Computed values

ordered Mg0.25Zn0.75Se in P-43m, #215, interstitial fluorine atom (F_i), ordered alloy | r2SCAN | Bader charge of the F atom (defect charge +1) -0.85 e | Bader charge of the F atom (defect charge -1) -0.89 e
CH2CHCH(ads) → C2H2(ads) + CH2(ads) on NiAl(100) with Al termination | RPBE//rev-vdW-DF2 | activation barrier from the adsorbed reactant 1.24 eV
polar Pca2₁ ZrO2 with anion-site C at 3.12% and charge-compensating O vacancies at 3.12% of the O sites, stress-free Zr32C2O60 supercell, uniform ferroelectric switching through the tetragonal phase | r²SCAN+rVV10 (remark: not checked against measurements; the reversed state isn't stable) | barrier to reach the tetragonal phase 14.3 meV per formula unit
AlCpI2 adsorbed on Al-terminated Ni2Al3(10-11) | detailed balance with unit sticking on rev-vdW-DF2 (remark: this method missed its lab check on binding energies; an adsorbate's ring lies on the surface, and has nearly left its metal; some starts fell apart, so it may be short-lived) | log10 of the desorption rate constant in s⁻¹ (200 °C) -10.8 | log10 of the desorption rate constant in s⁻¹ (300 °C) -5.6 | log10 of the desorption rate constant in s⁻¹ (400 °C) -2.0
the reaction SiH4* → SiH3* + H* on Si-terminated TaSi2(10-12) precovered with 6.5 I per nm², 1.53 nm² cell | rev-vdW-DF2 (remark: this method missed its lab check on clean surfaces' barriers; the barrier may be far too high, as the path may not begin at the reactant's lowest pose; the surface itself rearranges; the layer rearranges into a higher form than its reference, and a lower one may exist; the search may have missed a lower arrangement of the layer; getting through the layer probably has a higher barrier) | energy of the transition state relative to the gas-phase reactant 0.88 eV
α-alumina in R-3c, #167, lanthanum–magnesium complex (LaAl–MgAl), most stable configuration of each charge state | r2SCAN (remark: not checked against measurements) | lowest principal value of the elastic dipole (positive if it expands the crystal) (charge -1, Fermi level at the valence band top) 17.6 eV | middle principal value of the elastic dipole (positive if it expands the crystal) (charge -1, Fermi level at the valence band top) 43.9 eV | highest principal value of the elastic dipole (positive if it expands the crystal) (charge -1, Fermi level at the valence band top) 46.1 eV
wurtzite AlN in P63mc, Li on Al's site next to Sc on Al's site, charge +1, spin 3/2, about Cs symmetry, nucleus: Sc with 4 N at 2.03 to 2.08 Å, part of the defect, 3.02 Å from the atom with the most spin | HSE06 (remark: transition-metal guests' couplings missed their lab check) | isotropic ⁴⁵Sc hyperfine coupling a 0.56 MHz | axial ⁴⁵Sc hyperfine coupling b (A∥ = a + 2b) 1.20 MHz
diffusion of O_i along the (101) twin interface in NiSi (MnP type) | r2SCAN (remark: not checked against measurements; some host atoms leave their sites in the lowest form) | migration barrier (along [010]) 1.49 eV | migration barrier (along [-101]) 1.74 eV | migration barrier in the easiest direction minus the bulk's 0.93 eV | migration barrier in the easiest direction minus the bulk's, plus the segregation energy -1.01 eV
reaction Ir(C2H4)2(acac)* + O* → Ir(C2H4)2* + CH3C(O)2CHC(CH3)O* on Ir(211) precovered with 7.7 O per nm², 1.82 nm² cell, acac: acetylacetonate | r²SCAN+rVV10//rev-vdW-DF2 (remark: the same calculation in rev-vdW-DF2 missed its lab check on clean surfaces' barriers; the barrier may be too high, as the path starts above the reactants' lowest state; the path may rise further; only an estimate, as no saddle converged) | activation barrier from the separately adsorbed reactants 2.31 eV
rearranged amorphous SiO2 with free OH groups after adsorption of 1.4 HF/nm², 1.45 nm² surface cell | r²SCAN+rVV10 (remark: a rebuilt layer, which a real surface needn't reach; one patch of a glass that a learned potential made) | shift of the vacuum level from the unmodified surface (against the potential deep in the slab) 0.07 eV
amorphous In-Ga-Zn oxide (In:Ga:Zn = 2:1:2), O atom (of a hydroxyl; neighbours Zn at 1.95 Å (which has 4 O), Zn at 1.99 Å (4 O), Zn at 2.10 Å (4 O); H at 1.023 and 2.28 Å; 1.02 Å from the defect) at two interstitial H from a split H2 (charge 0; as one H on metal and a hydroxyl; the metals nearest to either H are In at 1.9 Å, Zn at 2.4 Å, Zn at 2.4 Å, Zn at 2.5 Å and Zn at 2.5 Å) | r2SCAN (remark: not checked against measurements; a learned potential made the glass; with the core hole its sign may differ) | initial-state O 1s binding-energy shift (relative to its element's mean in the defect-free film) 0.98 eV | initial-state O 1s binding-energy shift (relative to the same atom without the defect) 1.36 eV
tetragonal SrTiO3 in I4/mcm, Mg on Ti's site next to a vacancy of O, charge +1, spin 1/2, on the O site with 4 Sr and 2 Ti at a mean 2.49 Å, about C1 symmetry, nucleus: Ti with 5 O at 1.76 to 1.95 Å, 1.94 Å from the atom with the most spin | HSE06 (remark: this charge is never the stable one; some of the distortion may be the host's own) | isotropic ⁴⁷Ti hyperfine coupling a 5.65 MHz | axial ⁴⁷Ti hyperfine coupling b (A∥ = a + 2b) -0.12 MHz | quadrupole coupling eQVzz/h of ⁴⁷Ti 45.2 MHz | field-gradient asymmetry η 0.10 | net spin on the atom (in its Voronoi cell) -0.040 electrons | net s spin on the atom (in its PAW sphere) -0.002 electrons
β-Si3N4(0001) (NH2: 6.0 nm⁻², NH: 6.0 nm⁻²), band of the symmetric N-H stretch of NH2 bonded to Si (one mode per cell) at the reacting site after the step N-H* + HfBr4 → N-HfBr3* + HBr, cell area 1.5 nm² | r²SCAN+rVV10 (remark: such values missed their lab check in r2SCAN+rVV10; the product may have lower forms) | harmonic wavenumber 3498 cm-1 | anharmonic wavenumber (Morse estimate) 3341 cm-1 | harmonic wavenumber with D in place of H 2530 cm-1
6-atom Sb cluster on TiN(111) terminated by a complete O layer at the positions of the next N layer, lowest-energy geometry found, no chemical reaction with the support | RPBE (remark: the same calculation in r2SCAN+rVV10 missed its lab check; a cluster changed between flat and heaped in this method; an idealized termination; the flat form isn't level) | binding energy per atom against isolated adatoms (positive if bound) 1.75 eV | energy to detach one atom as an isolated adatom 1.31 eV | binding energy per atom against free atoms (positive if bound) 1.98 eV | energy to split into adsorbed clusters of 4 and 2 atoms 0.86 eV | energy to split into adsorbed clusters of 3 and 3 atoms 1.04 eV
bare Al(111), ordered monolayer of the carboxylic acid C8H8O2 (R-COOH → RCOO* + ½ H2, R = benzyl), 3.63 molecules per nm², 1 per cell | r²SCAN+rVV10 on rev-vdW-DF2 geometries (remark: not checked against measurements) | work function of the uncoated surface 4.17 eV
hydroxylated monoclinic HfO2(-111), with 2.3 terminal OH and 2.3 bridging OH per nm², reaction O-H* + O-SiH(NMe2)2* → (O)2SiH(NMe2)* + HNMe2 (later ligand exchange; following O-H* + SiH(NMe2)3 → O-SiH(NMe2)2* + HNMe2; the grafted Si is bonded to one O of the surface), 1.31 nm² supercell | rev-vdW-DF2//r²SCAN+rVV10 (remark: not checked against measurements) | reaction energy (to the separated products, at the best site found) 0.07 eV
interstitial Zn near the interface of amorphous SiO2 on amorphous InGaZnO4 (model 2), 0.7 Å deep in the amorphous SiO2 measured from interface #1, number of O bonds 4 for charge +2 e and 4 for charge 0 e | r2SCAN (remark: one site in one model; shallow levels aren't counted; includes a wider rearrangement of the stack) | stable charge with the Fermi level at the VBM of amorphous InGaZnO4 2 e | stable charge with the Fermi level at the CBM of amorphous InGaZnO4 0.00 e
an extra Pt atom in amorphous TiB2, relaxed from the largest voids, mean over sites | r2SCAN (remark: this method missed its lab check; a learned potential made the glass; the glass settled further at some sites; single hops understate the barrier to diffusion) | barrier of the easiest single hop 2.04 eV
the reaction Mo(PhMe)2* → Mo(cyclo[C(CH2)CHCHCHCHCH])(PhMe)* + H* on Mo(110) precovered with 9.1 O per nm², 1.75 nm² cell | RPBE//rev-vdW-DF2 (remark: this method puts whole depositions too far uphill; includes a transfer of charge that depends on the cell, and is probably overstated) | reaction energy (each species adsorbed separately) 0.67 eV
(2×1)-reconstructed Si(100) surface with each dimer capped by one OH and one H and all OH on the same side of the row, those unreacted O-H bonds that were held in place (1 per cell) around the step O-H* + O-MoO2Cl* → (O)2MoO2* + HCl (earlier: MoO2Cl2 binds at O-H and loses Cl as HCl), cell area 1.2 nm² | finite-field PBEsol (remark: not checked against measurements; another conformer than in r2SCAN+rVV10; each bond is taken as a local mode) | summed infrared intensity of their stretches (before the step, field normal to the surface) 7 km/mol
Ge(111), with one H on each top Ge atom, etch step (*Ge)2GeI2 + I2(g) → (*Ge)GeI3 + *GeI (I2 breaking the Ge-Ge back bond; once the site has reacted with 1 HI), 1.25 nm² cell | RPBE//r²SCAN+rVV10 (remark: not checked against measurements; a ligand bridges two atoms, which the equation doesn't show; other bonds change too) | reaction energy (from the separated reactants to the product) 0.57 eV
CH on Al-terminated theta-phase CuAl2(001) with a preadsorbed nitrogen density of 5.5 × 10¹⁴ atoms/cm², surface cell area 1.46 nm² | rev-vdW-DF2 (remark: this method missed its lab check on clean surfaces; the surface itself rearranges) | formation energy (against CH4(g) and H2(g)) 0.55 eV | change in adsorption energy from the clean surface (positive if weaker) -0.19 eV
gas-phase dissociation SbMe2(tBu) → SbMe2 + tBu | PBE0-D3(BJ)//ωB97X-D3(BJ) (remark: not checked against measurements) | bond dissociation energy at 0 K 2.03 eV
non-crystalline In–Ga–Zn oxide with [In]:[Ga]:[Zn] = 1:4:1, O atom (neighbours Ga at 1.84 Å (which has 4 O), Ga at 1.89 Å (5 O), Ga at 2.22 Å (5 O); 3.43 Å from the defect) at an O vacancy (charge 0; the missing O was bonded to 3 Ga; nearest metals Ga at 1.5 Å, Ga at 1.6 Å, Ga at 2.6 Å, Ga at 3.5 Å and Zn at 3.5 Å), smeared by 1 eV, energy axis anchored to the peak position measured for ZnO | LAK with a full core hole on r²SCAN geometries (remark: such values missed their lab check; a learned potential made the glass) | onset of the O K-edge absorption (where the cross-section reaches 0.25 Mb) 532.05 eV | centroid of the O K-edge absorption (over 528 to 548 eV) 538.64 eV | peak energy of the O K-edge absorption (1st of 4 peaks) 534.1 eV | peak energy of the O K-edge absorption (2nd of 4 peaks) 535.8 eV | peak energy of the O K-edge absorption (3rd of 4 peaks) 538.7 eV | peak energy of the O K-edge absorption (4th of 4 peaks) 546.0 eV
bilayer of H-MoSeTe (Se-Mo-Te from the bottom) in AbA CbC stacking, bottom-up stacking notation, uppercase anions | rev-vdW-DF2 (remark: not checked against measurements) | theoretical band gap 0.8 eV
gaseous Hf(CF3)(NMe2)3, name: tris(dimethylamido)(trifluoromethyl)hafnium | ωB97M-V//ωB97X-D3(BJ) | change in the cation's energy on relaxing from the neutral's geometry (the cation is rearranged) -2.39 eV
SiH2Cl2(ads) on Si-terminated t-WSi2(112) (F precoverage = 14.5 nm⁻²), surface cell area 1.24 nm² | rev-vdW-DF2 (remark: the surface itself rearranges; the layer rearranges into a lower form than its reference; the layer has a lower arrangement that the search missed; may include a further rebuilding of the surface) | longest Cl-Si bond length within the adsorbate 2.07 Å | Si-H bond length within the adsorbate 1.48 Å
gaseous Dy(C5H5)2Cl in the saturated vapor over solid Dy(C5H5)2Cl, chain structure, space group P212121, 4 formula units per primitive cell | r²SCAN-D4//rev-vdW-DF2 (remark: the same calculation in rev-vdW-DF2 missed its lab check on differences between like compounds; melting and decomposition are ignored; this method overstates metal-organics' vapor pressures, on average over tenfold; a very soft mode may overstate the entropy and pressure) | mole fraction (at the temperature where the vapor pressure is 1 Torr) 3.1e-06
monoclinic β-Ga2O3 (C2/m) with 4.17% of the Ga atoms replaced by Ta (1.6×10²¹ cm⁻³), ordered array of neutral impurities, 6 nearest-neighbor O, pure host's r2SCAN lattice, local symmetry C_s, spin-orbit coupling neglected | TASK on r²SCAN geometries (remark: not checked against measurements; dopant states pin the Fermi level, so the carrier count is an estimate) | mean energy of the minority-spin Ta d level in the conduction band (above the valence band edge) 6.61 eV | bottom of the minority-spin Ta d level in the conduction band (above the valence band edge) 6.32 eV | top of the minority-spin Ta d level in the conduction band (above the valence band edge) 6.99 eV | filling of the minority-spin Ta d level in the conduction band 0.0 % | share on Ta of the minority-spin Ta d level in the conduction band 62 %
HfZrO4 in Pc, C on O's site next to Ta on Hf's site, an ordered alloy, in its lowest form at each charge | r2SCAN (remark: its two charges lie on unlike sites or axes; not checked against measurements) | transition level above valence band (-1/-3) 4.40 eV | pressure coefficient of the transition level's height above the valence band (-1/-3) 23 meV/GPa | pressure coefficient of the transition level's depth below the conduction band (-1/-3) -10 meV/GPa
clean (111) surface of platinum, C atom (in C5MoO5; bonded to O, and to 3 Pt of the surface) of reacted Mo(CO)6 (split into C5MoO5 (on Pt) and CO (on Pt)), adsorbed at a surface density of 0.94 × 10¹⁴ per cm² | r²SCAN on r²SCAN+rVV10 geometries (remark: other products may be lower) | Bader charge of C (ground state) 0.76 e | Bader charge of C (with the core hole, counting its charge) -0.02 e | adsorbate's gain of Bader electrons with the core hole (which overstates the charge transfer) 1.27
monoclinic gallium oxide, hafnium–oxygen complex (Hf_Ga–O_i), most stable configuration of each charge state | DD-r²SCAN (remark: the pair may not be bound; not checked against measurements) | relaxation volume (charge +2, Fermi level at the valence band top) 15.5 Å³ | relaxation volume (charge +2, Fermi level at the conduction band bottom) 29.8 Å³